Simulation summary

Zr3Ir2NiZn2Ga (Cm), neutral Ga-on-Ir antisite, 27-atom cell, from the pure elements
functional: rev-vdW-DF2
remark: doubtful: it includes the strain energy of another functional's geometry
formation energy: 0.81 eV

PdAgCu4Sn2 (Pm), neutral Cu vacancy (site 3 of 4), 32-atom cell, from the pure elements
functional: r2SCAN
formation energy: 0.25 eV

In2SiO5 (P-1, #2), neutral vacancy on the Si sublattice (V(Si)) (site 1 of 2), 32-atom cell
functional: DD-r2SCANH
theoretical widest gap near the Fermi level: 4.749 eV
theoretical gap between filled and empty levels: 4.749 eV
net spin moment of the cell: 4 μB
largest spin moment on one atom: 0.935 μB

Nb3Cr5N4 (P4mm)
functional: PBEsol
remark: doubtful
density of states within about 0.4 eV of the Fermi level: 0.431 states/eV per atom
spin polarisation near the Fermi level: 5.42 %
largest spin moment on one atom: 1.954 μB

BeZnS2 (I-42d, #122), neutral vacancy on the Be sublattice (V(Be)), 32-atom cell, from the pure elements
functional: PBEsol
remark: doubtful
formation energy: 4.57 eV

Cs2In2As2O (C2/m, #12)
functional: MS-PBEl
theoretical smallest direct gap: 1.254 eV

In3Ga4P2As5 (Cm, #8)
functional: PBEsol
remark: doubtful: the gap is so narrow that the bands may be inverted
electron effective mass: 0.02 electron masses

ordered Sc0.625Al0.375N (P4mm, #99)
functional: r2SCAN
lattice constant a: 4.392 Å
lattice constant c: 8.592 Å

In3PAs2(10-10) slab (P-3m1, #164), 6.8 Å film
functional: MS-B86bl
work function: 4.12 eV

V3Mo3Sb2 (R32, #155)
functional: PBEsol
volume: 15.3 Å³ per atom

B1 titanium monocarbide, Ca on the Ti site (Ca(Ti)), 1 in 16
functional: optPBE-vdW
density of states within about 0.4 eV of the Fermi level: 0.234 states/eV per atom

MoSi3C4 (Pmm2, #25), neutral vacancy on the Mo sublattice (V(Mo)), 32-atom cell
functional: r2SCAN
mean outward shift of the defect site's first shell of neighbours: 0.095 Å
largest shift of a host atom: 0.196 Å

LaRuSn, (001)-oriented film, about 10 Å thick (on the ordered crystal's own axes), with Lu for the outermost La
functional: r2SCAN
work function: 3.31 eV

Nb5Te (Cmmm, #65)
functional: optB86b-vdW
density of states within about 0.2 eV of the Fermi level: 0.727 states/eV per atom

ScRu2Ge2 (I4/mmm, #139), Ga on the Ge site (Ga(Ge)), 25% Ga
functional: HSE06
density of states within about 0.4 eV of the Fermi level: 0.313 states/eV per atom

Ag2HgGeS2Se2 (Fmm2, #42)
functional: optPBE-vdW
theoretical band gap: 0.00 eV

Pb6SnSe7 (C2/m, #12)
functional: r2SCAN
lattice constant a: 7.539 Å
lattice constant b: 4.352 Å
lattice constant c: 25.01 Å

Hf2ZrS4Se2 (P-3m1), neutral Se vacancy, 36-atom cell
functional: r2SCAN+D3(BJ)
mean outward shift of the defect site's first shell of neighbours: 0.039 Å
largest shift of a host atom: 0.039 Å

CaRu2O6 (P-31m)
functional: MACE-MPA-0 (machine-learned potential)
remark: without LO-TO splitting
highest zone-center phonon: 535 cm⁻¹

galena (lead(II) sulfide) (Fm-3m, #225), Sn on the Pb site (Sn(Pb)), 6.25% Sn
functional: HSE06
lattice constant a: 5.965 Å
mean distance from the doped site to its 6 nearest neighbours: 2.947 Å
change in volume per atom: -0.189 %

namansilite (NaMnSi2O6), neutral vacancy on the Na sublattice (V(Na)), 40-atom cell
functional: HLE16
remark: doubtful
theoretical widest gap near the Fermi level: 1.842 eV

IrPdCuGa (F-43m, #216), neutral Cu on the Ga site (Cu(Ga)), 32-atom cell
functional: r2SCAN+D3(BJ)
density of states within about 0.4 eV of the Fermi level: 0.508 states/eV per atom

Cu3Zn (I4/mmm, #139), Au on the Cu site (Au(Cu)) (site 2 of 2), 1 in 24
functional: r2SCAN+rVV10
substitution energy: -0.07 eV

Ba2Pd4GaSb3 (P-4m2, #115), neutral Ga on the Sb site (Ga(Sb)) (4-fold site), 30-atom cell
functional: PBEsol
density of states within about 0.4 eV of the Fermi level: 0.554 states/eV per atom

Hf6GaSb2 (P-62m, #189)
functional: PET-MAD-S 1.6 (machine-learned potential)
shear modulus (Hill average): 52.83 GPa
Young's modulus (Hill average): 137.4 GPa
elastic constant C11: 191.5 GPa
elastic constant C12: 86.16 GPa
elastic constant C13: 86.03 GPa
elastic constant C33: 145.4 GPa

YPdAu4 (R3m, #160), Pt on the Pd site (Pt(Pd)), 12.5% Pt
functional: PBEsol
density of states within about 0.4 eV of the Fermi level: 0.411 states/eV per atom

TlNiGaF6 (P312, #149), neutral Li in an interstitial position (Li(i)), 27-atom cell, from the pure elements
functional: WC
remark: doubtful: it includes the strain energy of another functional's geometry
formation energy: -1.69 eV

Pt5B2 (C2/c, #15)
functional: r2SCAN
density of states within about 0.4 eV of the Fermi level: 0.348 states/eV per atom

ScCo2BSi (I4mm), (100) surface, 5.4 Å film
functional: PET-OMat-S (machine-learned potential)
surface energy: 2.38 J/m²

AlB3N2P2 (Cm, #8)
functional: SevenNet-0+D3(BJ) (machine-learned potential)
volume: 11.6 Å³ per atom

ZnIn2SnAs4 (I-42m, #121), Au on the Zn site (Au(Zn)), 1 in 4
functional: MACE-MPA-0+D3(BJ) (machine-learned potential)
substitution energy: 0.71 eV

ordered Ga0.8Al0.2As0.2Sb0.8 (Cm, #8), neutral Sb on the Ga site (Sb(Ga)) (site 2 of 4), 30-atom cell, from the pure elements
functional: HSE06
remark: doubtful: it includes the strain energy of another functional's geometry
formation energy: 2.31 eV